Simulation summary

CoCuAl2 (space group Cmme) (on the lattice of IrCuAl2) was studied in DFT (PBEsol), where its electronic DOS in a window of about ±0.2 eV centered on the Fermi energy equals 0.126 states/eV per atom.
tetragonal Ta3Ni (space group P4/mmm) was studied in r2SCAN meta-GGA (remark: doubtful), where its electronic DOS in a window of about ±0.2 eV centered on the Fermi energy equals 0.901 states/eV per atom and its average band velocity magnitude at EF equals 2.995 10⁵ m/s.
orthorhombic ZrIrCu (space group Cmcm) (at p = 15 GPa) was studied in DFT (PBEsol), where its electronic DOS in a window of about ±0.2 eV centered on the Fermi energy equals 0.558 states/eV per atom.
trigonal Pd2Fe7 (space group P-31m) was studied in r2SCAN meta-GGA, where its electronic DOS in a window of about ±0.2 eV centered on the Fermi energy equals 0.518 states/eV per atom, its degree of spin polarisation around EF equals -51.89 % and its maximum local spin moment equals 3.070 μB.
tetragonal Ti4RhCu3 (space group P4mm) was studied in DFT (PBEsol), where its electronic DOS in a window of about ±0.2 eV centered on the Fermi energy equals 0.664 states/eV per atom.
Within MS-B86bl, hexagonal AuGa5 (space group P-62m) is found to have an electronic DOS in a window of about ±0.2 eV centered on the Fermi energy of 0.346 states/eV per atom.
tetragonal TaVSi2As2 (space group P4mm) was studied in r2SCAN+SOC, where its electronic DOS in a window of about ±0.2 eV centered on the Fermi energy equals 0.227 states/eV per atom.
Within r2SCAN meta-GGA, orthorhombic LaAg3Si2 (space group Cmmm) is found to have an electronic DOS in a window of about ±0.2 eV centered on the Fermi energy of 0.353 states/eV per atom, a Drude plasma energy ħω_p averaged over directions of 5.454 eV and a ρ × λ (directional average) of 13.57 10⁻¹⁶ Ω m².
Within AM05, rhombohedral Ta2GaSi (space group R3m) is found to have an electronic DOS in a window of about ±0.2 eV centered on the Fermi energy of 0.619 states/eV per atom and an average band velocity magnitude at EF of 3.826 10⁵ m/s.
Within HISS, TaVC (space group Cm) is found to have an electronic DOS in a window of about ±0.2 eV centered on the Fermi energy of 0.247 states/eV per atom.
ζ′-Au5Sn (+1.5% strain applied along the [0001] axis) was studied in PBEsol+D3(BJ), where its electronic DOS in a window of about ±0.2 eV centered on the Fermi energy equals 0.272 states/eV per atom.
HfPdCuIn (space group F-43m) was studied in MS1, where its electronic DOS in a window of about ±0.2 eV centered on the Fermi energy equals 0.368 states/eV per atom and its average band velocity magnitude at EF equals 5.398 10⁵ m/s.